Calculated properties

MgCd3O4 in Cmc21 by DFT (r2SCAN) -> density 5.862 g/cm³, ⟨dNN⟩ 2.078 Å, cell length a 7.166 Å, unit-cell edge length b 12.34 Å, length of lattice vector c 5.453 Å, mean separation ⟨d⟩ between cadmium and its 4 closest neighbors 2.209 Å
AlInPSb in Pmm2, No. 25 by DFT-PBEsol -> density 4.533 g/cm³, ⟨dNN⟩ 2.522 Å, mean separation ⟨d⟩ between indium and its 4 closest neighbors 2.669 Å, mean separation ⟨d⟩ between aluminum and its 4 closest neighbors 2.535 Å
La₂Ni₄Zn₃Ge₃ in P6/mmm, No. 191 by DFT-PBEsol -> density 8.001 g/cm³, ⟨dNN⟩ 2.593 Å, cell length a 5.282 Å, length of lattice vector c 7.958 Å, mean separation ⟨d⟩ between nickel and its 6 closest neighbors 2.507 Å
NbVW₂S₇Se in Pm, No. 6 by PBE+D3(BJ) -> density 6.358 g/cm³, ⟨dNN⟩ 2.402 Å, cell length a 5.553 Å, unit-cell edge length b 3.201 Å, length of lattice vector c 11.97 Å, lattice angle β of the conventional cell 90.02 deg
Pb3C2Sn in C2221 by DFT-PBE -> density 8.472 g/cm³, ⟨dNN⟩ 2.453 Å, cell length a 6.010 Å, unit-cell edge length b 16.98 Å, length of lattice vector c 5.871 Å, mean separation ⟨d⟩ between tin and its 4 closest neighbors 2.854 Å
In₄Sb₃As in P-43m, No. 215 by DFT-PBEsol -> density 5.713 g/cm³, ⟨dNN⟩ 2.722 Å, cell length a 6.394 Å, mean separation ⟨d⟩ between arsenic and its 4 closest neighbors 2.675 Å, mean separation ⟨d⟩ between antimony and its 4 closest neighbors 2.801 Å
Ge₉SnSi₂ in Cm, No. 8 by DFT (r2SCAN) -> density 4.944 g/cm³, ⟨dNN⟩ 2.441 Å, cell length a 14.98 Å, unit-cell edge length b 4.016 Å, length of lattice vector c 9.628 Å, lattice angle β of the conventional cell 106.0 deg
K₂TaNbO₆ in Fm-3m, No. 225 by DFT-PBE -> density 5.696 g/cm³, ⟨dNN⟩ 2.180 Å, cell length a 8.054 Å, mean separation ⟨d⟩ between tantalum and its 6 closest neighbors 2.015 Å, mean separation ⟨d⟩ between niobium and its 6 closest neighbors 2.012 Å